ferroelectric orthorhombic HfO₂, substitutional F impurity at the O site neighboring a substitutional F impurity at the O site, charge -1, spin 1/2, on the O site with 3 Hf at a mean 2.10 Å and the O site with 4 Hf at a mean 2.18 Å, about C1 symmetry, nucleus: F with 3 Hf at 2.19 to 2.35 Å, 1 F at 2.24 Å and 3 O at 2.40 to 2.47 Å, part of the defect, 5.13 Å from the atom with the most spin / HSE06 (remark: this charge is never the stable one; the electron may be partly the host's own; in a test radical the isotropic part was over 25% off the all-electron value) / ¹⁹F principal hyperfine coupling constant (smallest in magnitude) -0.12 MHz / intermediate-magnitude principal value of the ¹⁹F hyperfine tensor 0.52 MHz / principal value of A(¹⁹F) with the largest magnitude -2.04 MHz / core contribution to the ¹⁹F Fermi-contact hyperfine coupling 0.06 MHz